First-principles data

clean Si(001)-2×1, reaction H2O(g) → OH* + H* (dissociative adsorption) at the two atoms of one dimer (bare Si and bare Si), 2.36 nm² cell by r2SCAN+rVV10 => new O-Si bond length in the product 1.65 Å, new H-Si bond length in the product 1.49 Å